Calculated properties

anatase TiO2, Ag interstitial; r2SCAN with HSE06 band edges (remark: further charges may be stable); emission linewidth at 300 K for hole capture by the +1 charge state 0.61 eV